DFT results

At the rev-vdW-DF2 level, CHCHCH(ads) on Ir(100) shows a shortest C–Ir bond length between adsorbate and surface of 2.05 Å, a C–H bond length in the adsorbate of 1.10 Å and a d(C–C) in the adsorbate of 1.44 Å.